* Si(100)-(2×1), with one Cl on each dimer atom, surface Si atom (bonded to Cl and 2 Si, and to C of the adsorbate; 1.7 Å below the adsorbate-free surface's top heavy atom) beside reacted acetone (inserted into a surface Si-Si bond), coverage 0.85 per nm²: r2SCAN+rVV10 (remark: other products may be lower) Si–Cl bond length 2.06 Å, lower end of the Si–Si bond-length range 2.33 Å, longest Si–Si bond length 2.41 Å, d(Si–C_ads) 1.90 Å